Computed values

compound	case	functional	result
zinc blende CSi	oxygen–hydrogen complex (O_C–H_i), 3C polytype, charge +1, C2v symmetry, local vibrational mode: the highest of 3	r2SCAN	harmonic frequency shift on replacing the defect's hydrogen with deuterium -518.6 1/cm; harmonic H/D frequency ratio with the defect's H replaced by D 1.390
Ge-I	aluminum–nitrogen complex (Al_Ge–N_Ge), at the measured lattice, charge 0, C3v symmetry, local vibrational mode: the 3rd highest of 4, shared by the defect's N and Al, 2-fold degenerate	r2SCAN	harmonic ¹⁴N → ¹⁵N isotope shift for the defect N atom -1.6 1/cm